Q: What does SCAN give for Sr2HfTiO6 (#87) (remark: doubtful)?
A: The direction-averaged hole mass mh (harmonic mean) is 1.761 m_e.

Task: estimate the PBEsol+SOC result for a (0001) slab of Ti (~12 Å thick, outermost Ti replaced by Ta).
Answer: DOS within ~0.2 eV of EF 1.600 states/eV per atom

Task: estimate the PBE result for Cs2BaHfS4 (#164).
Answer: unit cell dimension a 4.090 Å and c-axis length 17.18 Å

Task: estimate the PBE result for a (010)-oriented surface of GeSi2N4 (#11) (film 4.5 angstroms in thickness).
Answer: ionization potential 5.92 eV

Task: estimate the PBE result for a (001)-oriented surface of wolframite-type ScTaO4 (#13) (film 10.2 angstroms in thickness).
Answer: ionization potential 6.70 eV

Q: What does MACE-MPA-0 (machine-learned potential) give for Ru(Ir) in IrCu6Al (#123) (sublattice concentration 1/4)?
A: The substitution energy is 0.64 eV.

Task: estimate the r2SCAN result for LaCu2Pt3 (#65).
Answer: crystallographic density Dx 13.55 g/cm³, average nearest-neighbour interatomic distance 2.679 Å, unit cell dimension a 5.124 Å, b lattice parameter 9.390 Å, c-axis length 4.336 Å and average distance d_avg from Cu to the 6 nearest atoms 2.597 Å

Q: What does PBEsol give for a (010)-oriented surface of Ti2Al2CN (#44) (film 6.2 angstroms in thickness)?
A: The average nearest-neighbour interatomic distance is 2.022 Å, the slab thickness between the outermost nuclei is 4.397 Å and the shortest interatomic distance is 1.988 Å.

Q: What does PBEsol give for ordered Ge0.375Si0.625 (#6)?
A: The unit cell dimension a is 6.766 Å, the b lattice parameter is 3.907 Å and the c-axis length is 6.770 Å.

Q: What does vdW-DF-cx give for InLiO (#123)?
A: The DOS within ~0.4 eV of EF is 0.172 states/eV per atom.

Task: estimate the revPBE result for a neutral Mg vacancy (site 1 of 4) in MgS (P63mc) (48-atom cell).
Answer: calculated width of the largest electronic gap close to EF 3.144 eV and calculated energy of the lowest unoccupied state relative to the highest occupied state 0.068 eV

Task: estimate the PBEsol result for Nb(W) in a sheet of WTe2 (8.33% Nb doping).
Answer: z_max − z_min of the atomic positions 4.199 Å, average distance from the dopant site to its 8 nearest neighbors 2.812 Å and ΔA_atom/A_atom 0.012 %

Task: estimate the PBE result for neutral V(Si) (site 2 of 2) in HfSi3O8 (#12) (24-atom cell, chemical potentials of the pure elements) (remark: doubtful: it includes the strain energy of another functional's geometry).
Answer: formation energy E_f 13.19 eV

Task: estimate the PBE result for neutral V(N) (next to 1 Al and 5 Sc) in ordered Sc0.75Al0.25N (#139) (32-atom cell, chemical potentials of the pure elements).
Answer: formation energy E_f 3.44 eV

Task: estimate the r2SCAN result for HfZrTiGeO8 (P2) (remark: doubtful: it includes the strain energy of another functional's geometry).
Answer: ΔHf -3.14 eV/atom

Task: estimate the PBE result for a (110)-oriented surface of AlN (#216) (film 6.2 angstroms in thickness).
Answer: surface energy per unit area 2.20 J/m^2